First-principles data

DFT-r2SCAN predicts that Zr2Nb2Au (space group I4/mmm) has a spectral width of the indefinite-permittivity range of 0.00 eV.
r2SCAN+rVV10 predicts that L10 AgSbTe<sub>2</sub> has a spectral width of the indefinite-permittivity range of 0.00 eV.
DFT-r2SCAN gives LaMgAg (space group P-62m) a spectral width of the indefinite-permittivity range of 0.00 eV.
DFT-r2SCAN gives MnNi5 (space group P-62m) a spectral width of the indefinite-permittivity range of 0.00 eV.
DFT-r2SCAN predicts that tetragonal WNi<sub>6</sub>Zn (space group P4/mmm, tetragonal) has a spectral width of the indefinite-permittivity range of 0.00 eV.
DFT-r2SCAN gives tetragonal CuAgAl (space group I4mm, tetragonal) a spectral width of the indefinite-permittivity range of 0.00 eV.
DFT-r2SCAN predicts that NiIrZn2 (space group P4/mmm) has a spectral width of the indefinite-permittivity range of 0.00 eV.
DFT-r2SCAN predicts that orthorhombic Sr<sub>2</sub>AgAu (space group Amm2, orthorhombic) has a spectral width of the indefinite-permittivity range of 0.00 eV.
DFT-r2SCAN gives orthorhombic PdPtAuIn (space group Pmmm, orthorhombic) a spectral width of the indefinite-permittivity range of 0.00 eV.
r2SCAN+rVV10 gives Cu2Te3 (space group C2/m) a spectral width of the indefinite-permittivity range of 0.02 eV.
DFT-r2SCAN gives D0a Cu<sub>3</sub>Al a spectral width of the indefinite-permittivity range of 0.00 eV.
DFT-r2SCAN gives tetragonal ordered Ta<sub>0.625</sub>Nb<sub>0.375</sub> (space group P4/mmm, tetragonal) a spectral width of the indefinite-permittivity range of 0.00 eV.
DFT-r2SCAN gives MgPt5Ge (space group P4/mmm) a spectral width of the indefinite-permittivity range of 0.00 eV.
DFT-r2SCAN predicts that tetragonal MnFe<sub>4</sub>SiB<sub>2</sub> (space group I4/mcm, tetragonal) has a spectral width of the indefinite-permittivity range of 0.00 eV.
DFT-r2SCAN gives Pd7In (space group I4/mmm) a spectral width of the indefinite-permittivity range of 0.00 eV.
DFT-r2SCAN predicts that monoclinic Hf<sub>8</sub>C<sub>3</sub>N<sub>4</sub> (space group C2/m, monoclinic) has a spectral width of the indefinite-permittivity range of 0.00 eV.
DFT-r2SCAN gives orthorhombic Pt<sub>2</sub>Al (space group Pnma, orthorhombic) a spectral width of the indefinite-permittivity range of 0.00 eV.